{"compound": "BiSbTe₃", "space_group": "Cm, #8", "method": "HSE06+D3(BJ)", "remark": "doubtful: it includes the strain energy of another functional's geometry", "ΔE_mix vs. R3m Bi₂Te₃ and R3m Sb₂Te₃ [meV atom⁻¹]": -0.023}